compound	symmetry	theory	remark	largest atomic moment [μB]	magnetisation [T]	size of the spin polarisation at Fermi level [%]	lead of parallel spins over the best other order [meV per magnetic atom]
trigonal IrSrK	P-3m1	r2SCAN+rVV10	the magnetic order is undecided	0.60	0.00	0.0	-4